Relaxed structures from a DFT study of Mg on Hf's site next to Ti on Hf's site in HfO2 (P21/c)

They can include metastable forms and reference structures, such as a clean host or a free molecule. Learned potentials proposed many of the starting structures, and made any amorphous part.

A periodic cell (Hf46MgO96Ti, charge -3, net moment 1 μB), relaxed in HSE06:
144
Lattice="-4.2489 10.3633 -5.2169 4.2489 10.3633 5.2169 11.0918 -5.1816 -5.2374" pbc="T T T"
Mg 7.852 5.312 -8.883
O 6.115 6.532 -7.92
O 6.611 3.797 -7.713
O 6.677 9.034 -7.735
O 8.473 0.869 -7.042
O 3.349 6.045 -7.031
O 8.504 6.055 -7.004
O 8.484 11.247 -7.041
Hf 5.122 4.99 -6.794
Hf 5.092 10.127 -6.762
Hf 7.325 7.507 -6.365
Hf 7.296 2.377 -6.333
Hf 2.164 7.555 -6.284
O 8.999 -1.693 -6.029
O 9.01 3.448 -6.017
O 3.914 3.468 -6.032
O -1.185 8.627 -6.041
O 3.912 8.634 -6.031
O 9.03 8.652 -6.041
O 10.757 -3.844 -5.446
O 5.737 1.257 -5.35
O 10.843 1.266 -5.338
O 0.642 6.406 -5.348
O 5.748 6.436 -5.329
O 10.871 6.445 -5.348
O 0.616 11.614 -5.339
O 5.737 11.623 -5.347
O 10.84 11.619 -5.349
O 6.223 3.931 -5.108
O 1.13 9.105 -5.129
O 6.219 9.118 -5.121
O 8.043 1.716 -4.418
O 2.95 6.901 -4.418
O 8.045 6.911 -4.418
O -2.201 12.101 -4.433
O 2.93 12.071 -4.428
O 8.056 12.088 -4.43
Ti -0.521 8.022 -4.169
Hf 4.663 7.991 -4.153
Hf 9.771 7.982 -4.162
Hf 9.812 -2.431 -4.146
Hf 4.649 2.824 -4.145
Hf 9.762 2.806 -4.148
Hf -0.525 13.135 -4.144
Hf 4.635 13.163 -4.143
Hf 9.807 13.212 -4.149
Hf 6.886 0.208 -3.7
Hf 11.985 0.223 -3.717
Hf 1.719 5.436 -3.693
Hf 6.873 5.404 -3.709
Hf 11.985 5.396 -3.721
Hf 1.727 10.536 -3.698
Hf 6.883 10.586 -3.719
Hf 12.007 10.596 -3.724
Hf 6.87 15.769 -3.694
O 8.599 -0.885 -3.419
O 3.466 4.317 -3.418
O 8.585 4.312 -3.418
O -1.526 9.45 -3.403
O 3.498 9.503 -3.427
O 8.592 9.491 -3.431
O 3.467 14.67 -3.425
O 8.566 14.671 -3.429
O 10.418 11.673 -2.751
O 5.316 1.34 -2.733
O 10.419 1.334 -2.734
O 0.187 6.513 -2.698
O 5.313 6.522 -2.728
O 10.408 6.504 -2.745
O 0.21 11.711 -2.724
O 5.319 11.702 -2.741
O 5.289 16.882 -2.737
O 5.788 -1.341 -2.512
O 0.668 3.84 -2.495
O 10.892 3.845 -2.503
O 5.784 3.852 -2.504
O 5.798 9.029 -2.507
O 10.892 9.01 -2.513
O 0.773 9.069 -2.451
O 0.672 14.22 -2.486
O 5.772 14.212 -2.499
O 2.511 0.864 -1.825
O 7.62 0.863 -1.811
O 2.515 6.076 -1.815
O 7.615 6.05 -1.811
O 12.715 6.052 -1.835
O 7.62 11.232 -1.82
O 2.532 11.256 -1.82
O 2.494 16.412 -1.822
Hf -0.925 10.118 -1.584
Hf 4.219 -0.24 -1.508
Hf -0.884 4.975 -1.524
Hf 4.207 4.96 -1.532
Hf 9.335 4.966 -1.534
Hf 4.221 10.149 -1.54
Hf 9.344 10.148 -1.547
Hf -0.886 15.335 -1.52
Hf 4.209 15.338 -1.519
Hf 1.318 2.335 -1.05
Hf 6.427 2.367 -1.086
Hf 11.561 2.378 -1.089
Hf 1.307 7.574 -1.112
Hf 6.437 7.555 -1.093
Hf 11.572 7.56 -1.099
Hf 1.325 12.729 -1.095
Hf 6.453 12.75 -1.095
Hf 1.338 17.951 -1.048
O 3.038 3.472 -0.816
O 8.151 3.458 -0.818
O 13.242 3.493 -0.81
O 3.06 8.647 -0.806
O 8.157 8.642 -0.82
O 3.043 13.83 -0.798
O 4.872 6.435 -0.118
O 9.982 6.441 -0.13
O 4.889 11.616 -0.133
O 0.242 3.95 0.112
O 5.349 3.918 0.104
O 10.45 3.929 0.107
O 0.232 9.096 0.13
O 5.365 9.103 0.102
O 10.46 9.111 0.099
O 0.25 14.292 0.116
O 5.356 14.276 0.117
O 0.223 19.468 0.08
O 2.07 6.907 0.797
O 7.181 6.897 0.791
O 12.284 6.907 0.791
O 2.087 12.067 0.794
O 7.194 12.082 0.787
O 2.088 17.228 0.781
Hf 3.782 7.995 1.085
Hf 8.901 7.988 1.073
Hf 3.798 13.168 1.09
Hf 5.99 5.39 1.524
Hf 6.015 10.577 1.514
O 2.619 4.334 1.803
O 2.607 9.486 1.811
O 7.734 9.49 1.792
O 2.606 14.649 1.816
O 4.436 6.527 2.494
O 4.454 11.681 2.463
O 4.931 9.038 2.702
Hf 3.376 10.16 3.72

A periodic cell (Hf46MgO96Ti, charge -1, net moment 1 μB), relaxed in HSE06:
144
Lattice="-4.2489 10.3633 -5.2169 4.2489 10.3633 5.2169 11.0918 -5.1816 -5.2374" pbc="T T T"
Mg 7.746 5.201 -8.835
O 6.125 6.512 -7.932
O 6.611 3.801 -7.708
O 6.671 9.022 -7.738
O 8.475 0.891 -7.057
O 8.55 6.092 -7.125
O 8.503 11.244 -7.064
O 3.348 6.054 -7.039
Hf 5.1 4.985 -6.781
Hf 5.094 10.121 -6.761
Hf 7.328 7.498 -6.376
Hf 7.285 2.383 -6.322
Hf 2.167 7.547 -6.292
O 9.009 -1.68 -6.032
O 3.903 3.468 -6.017
O 9 3.488 -6.021
O -1.189 8.617 -5.968
O 3.889 8.656 -6.017
O 9.019 8.658 -6.027
O 10.804 -3.831 -5.443
O 10.848 1.255 -5.365
O 0.639 6.412 -5.359
O 10.867 6.426 -5.356
O 5.739 11.62 -5.354
O 5.735 1.258 -5.343
O 5.749 6.436 -5.338
O 0.618 11.615 -5.33
O 10.883 11.608 -5.342
O 6.215 3.926 -5.102
O 1.046 9.07 -5.068
O 6.22 9.106 -5.126
O 8.07 6.86 -4.466
O -2.118 11.932 -4.464
O 8.067 12.06 -4.451
O 8.054 1.707 -4.433
O 2.952 6.894 -4.428
O 2.925 12.075 -4.43
Ti -0.581 8.035 -4.152
Hf 4.665 7.989 -4.155
Hf 9.762 7.981 -4.159
Hf 9.801 -2.435 -4.141
Hf 4.641 2.817 -4.137
Hf 9.758 2.809 -4.147
Hf -0.384 13.2 -4.13
Hf 4.64 13.164 -4.144
Hf 9.783 13.201 -4.144
Hf 6.888 0.208 -3.701
Hf 11.985 0.213 -3.724
Hf 1.717 5.445 -3.722
Hf 6.868 5.397 -3.708
Hf 11.992 5.392 -3.708
Hf 1.746 10.537 -3.689
Hf 6.878 10.578 -3.72
Hf 11.992 10.587 -3.718
Hf 6.866 15.765 -3.705
O 8.595 -0.895 -3.417
O 3.443 4.306 -3.409
O 8.576 4.294 -3.406
O -1.543 9.335 -3.424
O 3.486 9.488 -3.418
O 8.578 9.463 -3.413
O 3.47 14.676 -3.425
O 8.559 14.659 -3.421
O 0.161 6.605 -2.78
O 10.414 11.676 -2.75
O 5.309 1.328 -2.723
O 10.432 1.327 -2.749
O 5.303 6.514 -2.732
O 10.419 6.513 -2.744
O 0.211 11.715 -2.732
O 5.314 11.694 -2.743
O 5.292 16.883 -2.743
O 5.781 -1.332 -2.485
O 5.766 3.848 -2.496
O 10.894 3.846 -2.506
O 0.649 3.874 -2.509
O 5.792 9.025 -2.506
O 10.906 9.032 -2.518
O 0.68 14.222 -2.503
O 5.773 14.208 -2.504
O 0.734 9.089 -2.447
O 7.631 0.874 -1.823
O 2.473 6.063 -1.827
O 7.624 6.07 -1.827
O 12.731 6.062 -1.833
O 2.525 11.248 -1.817
O 7.623 11.242 -1.829
O 2.497 16.43 -1.816
O 2.493 0.869 -1.743
Hf 4.22 -0.234 -1.493
Hf -0.915 4.986 -1.53
Hf 4.184 4.965 -1.542
Hf 9.336 4.967 -1.534
Hf -0.898 10.141 -1.542
Hf 4.225 10.147 -1.535
Hf 9.336 10.15 -1.542
Hf -0.892 15.321 -1.517
Hf 4.217 15.339 -1.528
Hf 1.265 2.396 -1.131
Hf 6.448 2.364 -1.101
Hf 11.562 2.371 -1.1
Hf 1.308 7.581 -1.114
Hf 6.437 7.557 -1.098
Hf 11.568 7.562 -1.102
Hf 1.332 12.726 -1.09
Hf 6.448 12.745 -1.096
Hf 1.318 17.95 -1.063
O 3.027 3.463 -0.774
O 8.147 3.468 -0.814
O 13.246 3.488 -0.81
O 3.049 8.646 -0.803
O 8.145 8.665 -0.795
O 3.036 13.834 -0.808
O 4.873 6.436 -0.125
O 9.983 6.447 -0.131
O 4.882 11.618 -0.132
O 0.268 3.918 0.113
O 5.36 3.929 0.112
O 10.455 3.924 0.101
O 0.232 9.093 0.132
O 5.357 9.109 0.113
O 10.463 9.109 0.106
O 0.243 14.282 0.111
O 5.35 14.279 0.108
O 0.217 19.457 0.096
O 2.079 6.88 0.785
O 7.187 6.908 0.787
O 12.295 6.894 0.776
O 2.08 12.072 0.79
O 7.186 12.067 0.806
O 2.136 17.275 0.806
Hf 3.775 7.99 1.083
Hf 8.903 7.997 1.079
Hf 3.786 13.177 1.064
Hf 6.018 5.422 1.524
Hf 6.007 10.568 1.52
O 2.583 4.226 1.821
O 2.615 9.487 1.819
O 7.71 9.477 1.845
O 2.604 14.674 1.799
O 4.431 6.519 2.492
O 4.466 11.708 2.459
O 4.932 9.038 2.721
Hf 3.374 10.159 3.732

A periodic cell (Hf46MgO96Ti), relaxed in HSE06:
144
Lattice="-4.2489 10.3633 -5.2169 4.2489 10.3633 5.2169 11.0918 -5.1816 -5.2374" pbc="T T T"
Mg 7.698 5.166 -8.929
O 6.179 6.516 -7.907
O 6.615 3.81 -7.711
O 6.66 9.067 -7.747
O 8.761 6.382 -7.327
O 8.504 0.902 -7.052
O 3.366 6.074 -7.051
O 8.482 11.268 -7.059
Hf 5.102 4.982 -6.78
Hf 5.072 10.152 -6.769
Hf 7.258 7.6 -6.359
Hf 7.295 2.38 -6.33
Hf 2.183 7.562 -6.317
O 9.021 -1.701 -6.018
O 3.888 3.496 -5.997
O 8.962 3.581 -5.997
O -1.223 8.668 -6.009
O 3.898 8.655 -6.01
O 8.982 8.712 -6.016
O 10.843 1.282 -5.359
O 0.637 6.434 -5.353
O 10.872 6.423 -5.366
O 5.732 11.62 -5.352
O 5.742 1.256 -5.347
O 5.737 6.454 -5.327
O 0.576 11.63 -5.313
O 10.85 11.614 -5.347
O 6.206 3.93 -5.101
O 1.098 9.115 -5.113
O 6.229 9.09 -5.139
O 8.124 6.757 -4.614
O 8.063 12.058 -4.455
O 8.062 1.707 -4.447
O 2.939 6.875 -4.412
O 2.932 12.075 -4.443
Hf 9.859 -2.41 -4.158
Hf 9.766 7.968 -4.181
Hf 9.774 13.19 -4.152
Hf 4.649 2.799 -4.144
Hf 9.756 2.824 -4.149
Hf -0.483 7.995 -4.131
Hf 4.652 7.97 -4.14
Hf 4.65 13.176 -4.145
Hf -0.481 13.159 -4.034
Hf 6.89 0.205 -3.711
Hf 11.982 0.232 -3.731
Hf 1.759 5.392 -3.706
Hf 6.867 5.392 -3.712
Hf 11.998 5.395 -3.71
Hf 1.786 10.571 -3.711
Hf 6.885 10.58 -3.721
Hf 11.989 10.572 -3.71
Hf 6.883 15.775 -3.712
O -2.284 12.054 -3.456
O 8.594 -0.909 -3.421
O 8.552 4.272 -3.376
O -1.61 9.434 -3.354
O 8.557 9.415 -3.4
O 3.489 9.483 -3.422
O 8.557 14.646 -3.404
O 3.445 14.656 -3.413
O 3.428 4.236 -3.339
O 5.298 1.328 -2.723
O 10.412 1.35 -2.746
O 0.213 6.495 -2.732
O 5.271 6.468 -2.71
O 10.429 6.509 -2.748
O 0.268 11.685 -2.717
O 5.319 11.688 -2.749
O 10.422 11.67 -2.748
O 5.302 16.886 -2.743
O 5.765 -1.323 -2.494
O 0.68 3.773 -2.476
O 5.762 3.843 -2.481
O 10.892 3.865 -2.517
O 0.724 9.018 -2.486
O 5.792 9.002 -2.52
O 10.903 9.022 -2.511
O 0.653 14.2 -2.493
O 5.77 14.212 -2.508
O 7.652 6.125 -1.881
O 2.421 0.948 -1.753
O 7.615 0.885 -1.83
O 2.48 5.99 -1.773
O 12.769 6.084 -1.845
O 2.539 11.235 -1.817
O 7.636 11.251 -1.849
O 2.5 16.434 -1.83
Hf -0.824 10.093 -1.571
Hf 4.189 -0.195 -1.512
Hf 4.168 4.906 -1.492
Hf -0.891 4.958 -1.502
Hf 9.331 4.974 -1.537
Hf 4.237 10.143 -1.54
Hf 9.337 10.133 -1.543
Hf 4.213 15.34 -1.538
Hf -0.912 15.354 -1.512
Ti 1.257 2.382 -1.265
Hf 6.424 2.37 -1.091
Hf 11.558 2.388 -1.104
Hf 1.344 7.543 -1.08
Hf 6.428 7.546 -1.094
Hf 11.578 7.555 -1.098
Hf 1.341 12.724 -1.085
Hf 6.455 12.743 -1.105
Hf 1.307 17.942 -1.076
O 8.113 3.503 -0.791
O 13.237 3.513 -0.813
O 3.063 8.629 -0.816
O 8.128 8.676 -0.775
O 3.037 13.842 -0.806
O 2.834 3.274 -0.667
O -0.011 1.398 -0.23
O 4.869 6.418 -0.119
O 10.002 6.455 -0.125
O 4.887 11.623 -0.143
O 5.258 3.904 0.113
O 10.447 3.93 0.098
O 0.255 3.958 0.1
O 0.253 9.092 0.105
O 5.357 9.109 0.105
O 10.464 9.102 0.108
O 0.235 14.272 0.118
O 5.351 14.289 0.115
O 0.191 19.462 0.074
O 12.375 6.849 0.752
O 2.071 6.92 0.799
O 7.188 6.881 0.778
O 2.083 12.07 0.783
O 7.197 12.058 0.778
O 2.076 17.239 0.779
Hf 3.788 7.998 1.086
Hf 8.887 8.005 1.082
Hf 3.78 13.17 1.063
Hf 5.995 5.405 1.524
Hf 5.994 10.586 1.505
O 2.64 4.375 1.794
O 2.625 9.494 1.82
O 7.698 9.503 1.841
O 2.627 14.666 1.822
O 4.443 11.699 2.438
O 4.443 6.534 2.498
O 4.932 9.047 2.709
Hf 3.4 10.173 3.711

A periodic cell (Hf46MgO96Ti, charge -1, net moment 1 μB), relaxed in HSE06:
144
Lattice="-4.2489 10.3633 -5.2169 4.2489 10.3633 5.2169 11.0918 -5.1816 -5.2374" pbc="T T T"
Mg 7.674 5.195 -8.971
O 6.17 6.519 -7.881
O 6.665 9.062 -7.751
O 6.612 3.814 -7.716
O 8.76 6.396 -7.339
O 8.496 0.908 -7.059
O 8.48 11.267 -7.062
O 3.359 6.065 -7.042
Hf 5.102 4.982 -6.777
Hf 5.072 10.145 -6.781
Hf 7.252 7.6 -6.357
Hf 7.292 2.382 -6.335
Hf 2.181 7.559 -6.312
O 9.016 -1.706 -6.029
O 3.895 3.484 -6.005
O 8.959 3.586 -6.005
O -1.209 8.642 -6.023
O 3.899 8.652 -6.016
O 8.976 8.716 -6.014
O 5.741 1.257 -5.351
O 10.839 1.289 -5.365
O 10.866 6.427 -5.373
O 5.735 11.616 -5.355
O 0.635 6.425 -5.348
O 5.733 6.451 -5.32
O 0.599 11.624 -5.314
O 10.844 11.606 -5.348
O 6.205 3.931 -5.101
O 1.102 9.109 -5.108
O 6.227 9.088 -5.139
O 8.122 6.756 -4.614
O 8.06 1.712 -4.452
O 8.059 12.058 -4.452
O 2.934 6.884 -4.41
O 2.947 12.069 -4.443
Hf 9.875 -2.442 -4.178
Hf 9.755 2.826 -4.157
Hf 9.764 7.968 -4.183
Hf 9.772 13.191 -4.155
Hf 4.648 2.8 -4.141
Hf -0.488 8.002 -4.134
Hf 4.646 7.969 -4.136
Hf -0.473 13.176 -4.053
Hf 4.656 13.175 -4.147
Hf 6.897 0.201 -3.713
Hf 11.974 0.23 -3.739
Hf 1.743 5.384 -3.697
Hf 6.86 5.395 -3.708
Hf 11.999 5.394 -3.712
Hf 1.786 10.573 -3.712
Hf 6.881 10.578 -3.722
Hf 11.982 10.574 -3.713
Hf 6.881 15.776 -3.711
O -2.285 12.065 -3.476
O 8.6 -0.901 -3.429
O 3.437 4.254 -3.357
O 8.55 4.274 -3.381
O -1.617 9.447 -3.37
O 8.553 9.416 -3.404
O 3.492 9.486 -3.418
O 3.457 14.656 -3.412
O 8.56 14.655 -3.409
O 10.411 1.349 -2.753
O 10.419 6.509 -2.754
O 5.309 1.329 -2.728
O 0.204 6.524 -2.731
O 5.287 6.489 -2.715
O 0.273 11.689 -2.722
O 5.319 11.69 -2.747
O 10.411 11.672 -2.749
O 5.299 16.882 -2.741
O 5.778 -1.331 -2.503
O 0.643 3.848 -2.516
O 5.763 3.845 -2.479
O 10.887 3.86 -2.521
O 0.721 9.033 -2.486
O 5.792 9.012 -2.514
O 10.894 9.021 -2.514
O 0.652 14.204 -2.49
O 5.777 14.209 -2.51
O 7.65 6.119 -1.876
O 2.475 0.904 -1.764
O 7.621 0.884 -1.832
O 2.483 6.004 -1.78
O 12.74 6.066 -1.838
O 2.542 11.239 -1.815
O 7.631 11.245 -1.846
O 2.5 16.421 -1.823
Hf -0.832 10.104 -1.583
Hf 4.188 -0.196 -1.523
Hf 4.16 4.889 -1.478
Hf -0.89 4.955 -1.513
Hf 9.332 4.973 -1.541
Hf 4.239 10.146 -1.531
Hf 9.333 10.133 -1.543
Hf 4.216 15.333 -1.535
Hf -0.914 15.351 -1.516
Ti 1.284 2.398 -1.244
Hf 6.428 2.371 -1.089
Hf 11.56 2.387 -1.106
Hf 1.341 7.547 -1.085
Hf 6.422 7.546 -1.093
Hf 11.575 7.555 -1.1
Hf 1.343 12.725 -1.084
Hf 6.453 12.742 -1.101
Hf 1.306 17.94 -1.079
O 8.126 3.495 -0.796
O 13.233 3.509 -0.808
O 3.062 8.634 -0.816
O 8.131 8.666 -0.785
O 3.039 13.838 -0.801
O 2.971 3.332 -0.685
O -0.135 1.331 -0.173
O 4.867 6.415 -0.117
O 9.996 6.45 -0.128
O 4.889 11.625 -0.136
O 5.324 3.907 0.134
O 10.452 3.931 0.097
O 0.245 3.969 0.094
O 0.246 9.097 0.1
O 5.356 9.109 0.112
O 10.461 9.104 0.101
O 0.229 14.269 0.115
O 5.357 14.283 0.104
O 0.201 19.43 0.071
O 2.068 6.917 0.794
O 7.19 6.879 0.777
O 12.347 6.87 0.766
O 2.075 12.074 0.789
O 7.198 12.062 0.781
O 2.072 17.24 0.78
Hf 3.785 8.003 1.09
Hf 8.892 8.002 1.079
Hf 3.788 13.171 1.083
Hf 6.002 5.405 1.526
Hf 5.997 10.596 1.535
O 2.637 4.376 1.793
O 2.611 9.485 1.814
O 7.707 9.491 1.823
O 2.593 14.658 1.815
O 4.405 11.676 2.443
O 4.443 6.534 2.498
O 4.93 9.043 2.712
Hf 3.403 10.189 3.726

A periodic cell (Hf46MgO96Ti), relaxed in HSE06:
144
Lattice="-4.2489 10.3633 -5.2169 4.2489 10.3633 5.2169 11.0918 -5.1816 -5.2374" pbc="T T T"
Mg 7.738 5.166 -8.896
O 6.18 6.542 -7.89
O 6.628 3.824 -7.716
O 6.65 9.057 -7.733
O 8.479 0.908 -7.066
O 8.572 6.051 -7.089
O 8.491 11.225 -7.052
O 3.355 6.064 -7.041
Hf 5.093 4.986 -6.779
Hf 5.063 10.149 -6.77
Hf 7.281 2.391 -6.331
Hf 2.165 7.555 -6.298
Hf 7.22 7.602 -6.315
O 9.017 8.59 -6.081
O 9.014 -1.681 -6.032
O 3.903 3.468 -6.026
O 8.986 3.556 -6.029
O -1.192 8.611 -5.976
O 3.893 8.662 -6.015
O 10.815 -3.846 -5.425
O 5.738 1.26 -5.353
O 10.848 1.256 -5.365
O 0.633 6.418 -5.361
O 10.88 6.398 -5.355
O 5.718 6.442 -5.32
O 0.609 11.622 -5.327
O 5.737 11.612 -5.349
O 10.881 11.598 -5.345
O 6.211 3.932 -5.111
O 1.049 9.077 -5.078
O 6.225 9.092 -5.13
O 8.058 1.717 -4.452
O 8.063 6.839 -4.504
O 2.936 6.903 -4.42
O -2.153 11.969 -4.388
O 2.923 12.077 -4.436
O 8.061 12.069 -4.447
Ti -0.591 8.012 -4.184
Hf 9.759 7.961 -4.169
Hf 9.8 -2.429 -4.143
Hf 4.636 2.817 -4.143
Hf 9.754 2.815 -4.143
Hf 4.638 7.985 -4.136
Hf -0.374 13.207 -4.131
Hf 4.641 13.169 -4.145
Hf 9.778 13.2 -4.15
Hf 6.88 0.216 -3.717
Hf 11.978 0.217 -3.723
Hf 1.713 5.438 -3.725
Hf 6.859 5.392 -3.701
Hf 12.002 5.393 -3.696
Hf 1.752 10.544 -3.706
Hf 6.877 10.588 -3.712
Hf 11.983 10.582 -3.719
Hf 6.866 15.768 -3.707
O 8.589 -0.883 -3.426
O 3.446 4.305 -3.412
O 8.57 4.292 -3.402
O -1.503 9.341 -3.418
O 3.488 9.505 -3.424
O 8.578 9.454 -3.44
O 3.471 14.675 -3.426
O 8.574 14.674 -3.426
O 0.165 6.598 -2.78
O 10.413 11.687 -2.752
O 5.302 1.331 -2.728
O 10.426 1.345 -2.749
O 5.296 6.514 -2.723
O 10.418 6.518 -2.747
O 0.176 11.694 -2.723
O 5.312 11.7 -2.739
O 5.295 16.887 -2.744
O 5.786 -1.326 -2.494
O 0.648 3.868 -2.506
O 5.769 3.85 -2.501
O 10.894 3.854 -2.511
O 5.786 9.029 -2.511
O 10.906 9.036 -2.525
O 0.681 14.211 -2.509
O 5.779 14.213 -2.507
O 0.799 9.07 -2.436
O 7.621 0.89 -1.838
O 2.478 6.039 -1.825
O 7.627 6.081 -1.838
O 12.733 6.063 -1.831
O 2.512 11.248 -1.82
O 7.624 11.241 -1.838
O 2.497 16.427 -1.82
O 2.486 0.861 -1.736
Hf 9.337 10.148 -1.55
Hf 4.221 -0.231 -1.5
Hf -0.917 4.991 -1.535
Hf 4.191 4.958 -1.54
Hf 9.334 4.971 -1.535
Hf -0.753 10.065 -1.524
Hf 4.223 10.153 -1.532
Hf -0.896 15.316 -1.526
Hf 4.219 15.341 -1.531
Hf 1.268 2.393 -1.13
Hf 6.443 2.375 -1.104
Hf 11.558 2.374 -1.099
Hf 1.341 7.544 -1.107
Hf 6.435 7.562 -1.098
Hf 11.569 7.567 -1.102
Hf 1.338 12.731 -1.084
Hf 6.444 12.746 -1.098
Hf 1.312 17.939 -1.075
O 3.031 3.449 -0.771
O 8.146 3.472 -0.813
O 13.249 3.481 -0.818
O 3.065 8.634 -0.805
O 8.147 8.667 -0.802
O 3.034 13.838 -0.806
O 4.875 6.436 -0.121
O 9.99 6.448 -0.132
O 4.876 11.622 -0.13
O 0.27 3.913 0.12
O 5.365 3.933 0.106
O 10.457 3.923 0.098
O 0.252 9.072 0.127
O 5.362 9.113 0.111
O 10.464 9.112 0.097
O 0.218 14.271 0.103
O 5.35 14.281 0.105
O 0.22 19.445 0.085
O 2.087 6.873 0.792
O 7.191 6.909 0.783
O 12.304 6.897 0.778
O 2.077 12.082 0.796
O 7.184 12.068 0.8
O 2.131 17.274 0.799
Hf 3.786 7.988 1.083
Hf 8.904 8 1.075
Hf 3.787 13.177 1.067
Hf 6.024 5.424 1.52
Hf 6.008 10.569 1.52
O 2.58 4.226 1.811
O 2.62 9.488 1.815
O 7.712 9.479 1.842
O 2.6 14.678 1.797
O 4.425 6.506 2.494
O 4.463 11.706 2.465
O 4.932 9.03 2.715
Hf 3.376 10.157 3.727

A periodic cell (Hf46MgO96Ti, charge -2), relaxed in HSE06:
144
Lattice="-4.2489 10.3633 -5.2169 4.2489 10.3633 5.2169 11.0918 -5.1816 -5.2374" pbc="T T T"
Mg 7.803 5.331 -8.886
O 6.127 6.525 -7.926
O 6.616 3.801 -7.716
O 6.676 9.029 -7.736
O 8.478 0.878 -7.054
O 8.52 6.035 -7.035
O 3.352 6.051 -7.037
O 8.493 11.244 -7.045
Hf 5.118 4.986 -6.791
Hf 5.093 10.124 -6.763
Hf 7.333 7.497 -6.373
Hf 7.293 2.382 -6.333
Hf 2.166 7.541 -6.288
O 9.001 -1.683 -6.035
O 3.911 3.467 -6.032
O 9.019 3.454 -6.032
O -1.183 8.616 -5.972
O 9.034 8.643 -6.047
O 3.89 8.652 -6.018
O 10.761 -3.848 -5.44
O 5.739 1.257 -5.351
O 10.849 1.265 -5.367
O 0.645 6.397 -5.359
O 10.867 6.434 -5.352
O 5.742 11.622 -5.352
O 5.749 6.435 -5.335
O 0.63 11.596 -5.34
O 10.89 11.617 -5.343
O 6.223 3.927 -5.11
O 1.048 9.059 -5.065
O 6.219 9.11 -5.127
O 8.049 1.711 -4.428
O 2.949 6.894 -4.422
O 8.054 6.895 -4.437
O -2.189 12.072 -4.445
O 2.932 12.07 -4.429
O 8.067 12.077 -4.439
Hf 9.762 2.804 -4.151
Hf 4.663 7.99 -4.155
Hf 9.766 7.985 -4.16
Hf 9.811 -2.43 -4.144
Hf 4.647 2.821 -4.147
Ti -0.574 8.05 -4.141
Hf -0.527 13.13 -4.149
Hf 4.639 13.164 -4.146
Hf 9.804 13.214 -4.147
Hf 6.887 0.209 -3.698
Hf 11.987 0.218 -3.723
Hf 1.717 5.43 -3.712
Hf 6.871 5.401 -3.711
Hf 11.992 5.397 -3.71
Hf 1.735 10.543 -3.694
Hf 6.883 10.584 -3.724
Hf 12.004 10.591 -3.717
Hf 6.87 15.767 -3.703
O 8.595 -0.891 -3.416
O 3.459 4.315 -3.423
O 8.585 4.305 -3.422
O -1.536 9.356 -3.433
O 3.484 9.492 -3.422
O 8.589 9.481 -3.427
O 3.463 14.668 -3.425
O 8.568 14.67 -3.43
O 0.163 6.597 -2.777
O 10.42 11.676 -2.754
O 5.309 1.332 -2.731
O 10.426 1.331 -2.746
O 5.306 6.518 -2.731
O 10.414 6.515 -2.745
O 0.195 11.694 -2.729
O 5.316 11.697 -2.744
O 5.291 16.88 -2.743
O 5.782 -1.336 -2.485
O 10.894 3.846 -2.507
O 0.657 3.86 -2.499
O 5.776 3.85 -2.506
O 5.793 9.028 -2.51
O 10.905 9.03 -2.516
O 0.733 9.072 -2.46
O 0.671 14.211 -2.488
O 5.773 14.21 -2.506
O 2.511 0.854 -1.823
O 7.625 0.872 -1.818
O 2.477 6.06 -1.821
O 7.619 6.057 -1.823
O 12.719 6.054 -1.83
O 2.52 11.248 -1.82
O 7.621 11.234 -1.829
O 2.491 16.417 -1.814
Hf 4.217 -0.236 -1.506
Hf -0.895 4.969 -1.527
Hf 4.197 4.959 -1.538
Hf 9.335 4.965 -1.538
Hf -0.902 10.14 -1.535
Hf 4.223 10.147 -1.541
Hf 9.34 10.15 -1.544
Hf -0.885 15.328 -1.524
Hf 4.209 15.334 -1.527
Hf 1.316 2.335 -1.051
Hf 6.43 2.37 -1.089
Hf 11.565 2.375 -1.095
Hf 1.309 7.578 -1.117
Hf 6.434 7.552 -1.096
Hf 11.568 7.562 -1.099
Hf 1.328 12.733 -1.095
Hf 6.452 12.747 -1.1
Hf 1.324 17.952 -1.068
O 3.034 3.466 -0.818
O 8.149 3.464 -0.817
O 13.251 3.487 -0.813
O 3.051 8.647 -0.81
O 8.15 8.65 -0.811
O 3.042 13.827 -0.802
O 4.865 6.433 -0.124
O 9.982 6.44 -0.134
O 4.883 11.616 -0.134
O 0.243 3.943 0.112
O 5.342 3.914 0.102
O 10.455 3.926 0.101
O 0.232 9.104 0.128
O 5.358 9.102 0.101
O 10.456 9.108 0.107
O 0.247 14.288 0.118
O 5.356 14.268 0.111
O 0.231 19.466 0.084
O 2.065 6.909 0.792
O 7.179 6.888 0.784
O 12.286 6.907 0.784
O 2.079 12.077 0.797
O 7.198 12.067 0.782
O 2.141 17.281 0.81
Hf 3.778 7.991 1.081
Hf 8.896 7.983 1.074
Hf 3.799 13.167 1.084
Hf 5.989 5.385 1.518
Hf 6.014 10.575 1.512
O 2.619 4.324 1.803
O 2.614 9.491 1.81
O 7.716 9.46 1.822
O 2.61 14.668 1.8
O 4.434 6.523 2.491
O 4.461 11.686 2.464
O 4.935 9.03 2.708
Hf 3.377 10.16 3.723
